First-principles data

Formula & Symmetry & Case & Method & Remark & Result \\
\hline
elementary step CH$_3$CH$_2$I* → C$_2$H$_5$* + I* on PF$_3$-covered Ir(111) with 2.9 preadsorbed PF$_3$ per nm² & - & cell cross-section 1.03 nm^2 & rev-vdW-DF2 & not checked against measurements & ΔE of reaction with adsorbates at infinite separation -1.18 eV \\
the aqueous cleavage of the Si-O bond of Si(OH)2-O in the ring Si(OH)2O(SiH2O)4 (a cluster model of SiO2) by HF2⁻ & - & 3 further explicit waters, etchant at 1 mol/L, associative path & LC-ωPBE-D3(BJ)/SMD//B3LYP-D4 & this method missed its lab check & free energy of the adduct intermediate relative to the isolated reactants at 25 °C 22.6 kJ/mol \\
reaction Ru(cyclo[CH2CHCHCHCHCH])(CO)3* → Ru(CO)3* + cyclo[CH2CHCHCHCHCH]* on Ru/Si-terminated CsCl-type RuSi(110) & - & - & harmonic transition-state theory on r²SCAN+rVV10//rev-vdW-DF2 & the same calculation in rev-vdW-DF2 missed its lab check on barriers; an adsorbate's ring lies on the surface, and has nearly left its metal; only an estimate, as no saddle converged & decadic logarithm of the forward rate coefficient in s⁻¹ at 200 °C 8.3; decadic logarithm of the forward rate coefficient in s⁻¹ at 300 °C 9.2; decadic logarithm of the forward rate coefficient in s⁻¹ at 400 °C 9.8 \\
O vacancy with added S near the amorphous HfO$_2$/amorphous InGaZn$_4$O$_7$ interface & - & 0.6 Å into the a-InGaZn$_4$O$_7$ from interface 1 & hybrid DFT (HSE06) & one site in one model; shallow levels aren't counted; the passivant doesn't stay bonded at the defect; includes a wider rearrangement of the stack; a more oxidized form may be more stable; a charge that is stable in HSE06 wasn't tried in r2SCAN & stable defect charge at E$_F$ − E$_V$ = 0, with E$_V$ that of a-InGaZn$_4$O$_7$ 6 e \\
polar orthorhombic (Pca21) ZrO$_2$ with Sr on 6.25% of the cation sites and W on 6.25% of the cation sites & - & σ = 0, Zr$_{28}$Sr$_2$W$_2$O$_{64}$ SQS (one configuration), monodomain, direction 1 = longest axis, direction 3 = +P defined from the fluorite structure & DFT (r2SCAN) & not checked against measurements & effective piezoelectric coefficient d33,f of a clamped film along c -8.64 pm/V \\
a-Al$_2$O$_3$ on a-In$_3$GaZn$_2$O$_8$ & - & Ga atom (bonded to 3 O at 1.83 to 1.90 Å and 1 N at 1.91 Å; bonded to the added N; 0.4 Å into the amorphous In3GaZn2O8 from the interface) at an O vacancy with added NH (charge 0; 1.1 Å into the amorphous In3GaZn2O8 from the interface) in a stack & PBEsol ΔSCF on HSE06 geometries & atoms' shifts narrowly missed their lab check; one small model of the interface & ΔE$_B$(Ga 2p) relative to the same atom in the defect-free system -0.23 eV; Ga 2p core-level shift in the initial-state approximation, with respect to the same atom in the absence of the defect -0.09 eV; final-state contribution to the Ga 2p core-level shift relative to the same atom without the defect -0.14 eV \\
bare Ru(0001) & - & band of the symmetric W-C stretch of C bonded to O and W (one mode per cell) at the reacting site after the step W(CO)6 → W(CO)5* + CO*, 1.0 nm² cell & DFT-PBEsol & such values missed their lab check in r2SCAN+rVV10; the product may have lower forms & harmonic vibrational frequency 445 cm^-1 \\
SiH$_2$Cl$_2$ adsorbed on Si-terminated TaSi$_2$(10$\bar{1}$2) precovered with 6.5 I per nm² & - & cell cross-section 1.53 nm^2 & rev-vdW-DF2 & this method missed its lab check on clean surfaces; the surface itself rearranges; an adsorbed state may be short-lived; it may split as it lands; the search may have missed a lower arrangement of the layer; it binds differently on the clean surface & weakening of adsorption relative to the clean surface (positive if weaker) 0.53 eV \\
a free-standing (010) film of 6 cation layers cut from polar orthorhombic (Pca21) ZrO2 & - & polar axis c, 2×1 cell, bare, doped with 2 Y for Zr and 1 O vacancy per 54 Å² cell, dopants in the outermost cation layer & PBEsol on r²SCAN+rVV10 geometries & the same calculation in r2SCAN+rVV10 missed its lab check; the doped film is only metastable with the dopants in the middle; includes a rearrangement of a face with the dopants in the middle & ΔE$_{seg}$ of Y from the middle of the slab (favorable if < 0) 0.179 eV per Y \\
tin-doped ZrO$_2$ in the polar Pca2_1 phase, Sn on 6.25% of cation sites & - & (001)-oriented film at -2% biaxial strain, single Zr$_{30}$Sn$_2$O$_{64}$ special quasirandom structure & r²SCAN+rVV10 & not checked against measurements & average low-frequency dielectric constant at constant strain 23.0; static dielectric constant perpendicular to the film plane at constant strain 25.7; mean optical dielectric constant 5.04; static dielectric tensor component ε$_{11}$ at fixed strain, with 1 along the long axis a 19.7; b-axis static k value at fixed strain 23.5; low-frequency dielectric constant along [001], the polar axis, at constant strain 25.7 \\
antipolar orthorhombic (Pbca) Hf0.5Zr0.5O2 with C on 3.12% of the anion sites and compensating vacancies on 3.12% of the O sites & - & stress-free, one quasi-random Hf16Zr16C2O60 cell & r²SCAN+rVV10 & - & average Bader charge per Hf atom 2.70 e; average Bader charge per Zr atom 2.64 e; average Bader charge per O atom -1.36 e; average Bader charge per C atom -1.95 e \\
Ge(100)-(2×1), with one OH and one H on each dimer, and every OH on the same side of the row & - & band of the Hf-Cl stretch of Cl bonded to Hf (the lower in wavenumber of 2 such; one mode per cell) at the reacting site after the step O-H* + HfCl4 → O-HfCl3* + HCl, 1.3 nm² cell & r²SCAN+rVV10 & not checked against measurements; the product may have lower forms & IR intensity per cell with the field normal to the surface 0.8 km/mol \\
amorphous SiO2 of ordinary density, built by bond switching & - & reaction Si-O + HCl → Si-Cl + H-O of one molecule with one Si-O bond, at one 1.61 Å bond picked as typical, with the attacked Si bonded to 4 O, and the leaving O to 2 Si at an angle of 146° to the bond & r²SCAN+rVV10 & the glass is a bond-switching model; the attacked bond doesn't fully break & transition-state ΔZPE with respect to the free molecule and the bare glass 0.09 eV; zero-point energy correction to the reaction energy (relative to the free gas and the empty glass) 0.15 eV \\
bimolecular gas-phase exchange MoH$_3$Cl$_2$ + SiH$_4$ → MoH$_4$Cl + SiH$_3$Cl & - & - & ωB97M-V//ωB97X-D3(BJ) & not checked against measurements; the saddle lies below the separated products; a lower saddle may exist & activation enthalpy at 298 K relative to the separated reactants on the doublet surface 61.2 kJ/mol \\
CdS & #216 & tensile loading in the [100] direction, uniaxial stress state & DFT (r2SCAN) & - & true stress at 15% tensile strain 6.35 GPa; true stress at 17.5% tensile strain 7.84 GPa; true stress at 20% tensile strain 9.42 GPa; true stress at 22.5% tensile strain 11.1 GPa \\
ferroelectric orthorhombic HfO$_2$ & - & carbon–vacancy defect pair (C$_\text{O}$–v$_\text{O}$), charge +1, spin 1/2, on the O site with 4 Hf at a mean 2.18 Å and the O site with 4 Hf at a mean 2.18 Å, about C1 symmetry, nucleus: Hf with 6 O at 2.06 to 2.34 Å and 1 C at 2.44 Å, 2.44 Å from the atom with the most spin & hybrid DFT (HSE06) & this charge is never the stable one; the electron may be partly the host's own & net spin within the atom's Voronoi cell 0.040 electrons; l = 0 projected spin population in the atom's PAW sphere 0.001 electrons; p contribution to the site's PAW-sphere spin magnetisation 0.004 electrons; d-projected spin magnetization within the atom's PAW sphere 0.026 electrons \\
(001)Si/Si$_3$N$_4$ structure & - & Si atom (bonded to 4 Si at 2.30 to 2.48 Å; 3.5 Å from the defect's centre; 2.6 Å into the Si from the interface) at an N dangling bond (backed by two Si) with added H (charge +2; 0.1 Å into the amorphous Si3N4 from the interface) in a stack & r²SCAN ΔSCF on HSE06 geometries & atoms' shifts narrowly missed their lab check; one small model of the interface; includes a wider rearrangement of the stack; the frozen core made Si's shifts 12% too large in test molecules & Si 2p binding energy shift with respect to the average in the interior of defect-free silicon 0.54 eV \\
4H-SiC & P63mc & Ca on Si's site, 4H polytype, charge -1, spin 1/2, on the quasi-cubic site of Si, about Cs symmetry, nucleus: C with 3 Si at 1.80 to 1.81 Å and 1 Ca at 2.23 Å, 3.76 Å from the atom with the most spin, mean of 2 alike & DD-PBE0 on HSE06 geometries & - & isotropic HFCC for ¹³C 3.28 MHz; dipolar part of the ¹³C hyperfine interaction, (A∥ − A$_{iso}$)/2 5.08 MHz; net spin within the atom's Voronoi cell 0.049 electrons \\
Si(SiH$_3$)(OH)$_2$-SiH$_3$ + HO$_2$⁻ reaction in water (Si–Si bond oxidation, silicon cluster model) & - & reactants plus 4 explicit H2O, etchant conc. 1 M, multistep oxidative route & LC-ωPBE-D3(BJ)/SMD//B3LYP-D4 & this method missed its lab check & ΔG‡ at 25 °C (maximum rise in G from the reactants or any prior minimum) 55.3 kJ/mol; common logarithm of the transition-state theory (TST) rate per bond per second in 1 molar etchant at 25 °C 3.1 \\
monoclinic ZrO2 & P21/c & Mg on Zr's site next to Mg on Zr's site, in its lowest form at each charge & hybrid DFT (HSE06) & the pair may not be bound; not checked against measurements & relaxation volume of the defect with charge -4, electron chemical potential at the VBM 2.8 Å3; relaxation volume for q = -4, E$_F$ at the CBM 5.1 Å3; dE_f/dε_∥ ((001) biaxial strain, tension positive, charge state -4, E$_F$ = E$_{VBM}$) -178 meV/%; formation energy change per unit tensile strain under [100] uniaxial stress, q = -4, E$_F$ at the valence band maximum -157 meV/% \\
amorphous HfSiO$_4$ network & - & reaction Si-O + HBr → Si-Br + H-O of one molecule with one Si-O bond, scission of a representative 1.62 Å bond, with 4 O around the attacked silicon and 2 Si subtending 138° at the leaving oxygen & r²SCAN+rVV10 & not checked against measurements; a learned potential made the glass; the search is unsure in glasses with a metal & insertion energy of the intact molecule from the gas phase to a site beside the bond in the empty glass 0.18 eV \\
non-crystalline Ga-Zn oxide of metal composition Ga:Zn = 1:1 & - & O atom (bonded to 1 Ga and 2 Zn at 1.82 to 1.93 Å), defect-free, melt-quenched sample 5 & r²SCAN with semicore states & such values missed their lab check; a learned potential made the glass; the sign means little, as η is near 1 & oxygen-17 quadrupolar coupling C_Q -3.88 MHz \\
reaction Zr(MeCp)(CH3)* → Zr(MeCp)* + CH3* on Si-terminated ZrSi2(021) (axes c < a < b) & - & - & rev-vdW-DF2 & this method missed its lab check & activation barrier relative to the adsorbed reactant 0.21 eV \\
interstitial O in amorphous In-Ga oxide (In:Ga = 1:5) & - & at a site where it rests at charge 0 as a peroxide ion, with O bonded to Ga at 1.86 Å, Ga at 2.35 Å, and O bonded to Ga at 2.04 Å, Ga at 2.19 Å, In at 2.32 Å, Fermi level at the conduction band minimum, against ½O2 & HISS & a learned potential made the glass; not checked against measurements, and a related check on crystals missed; one site in one model; includes a lasting rearrangement of the glass & energy of formation for charge state 0 0.86 eV; energy of formation for charge state -2 -2.82 eV \\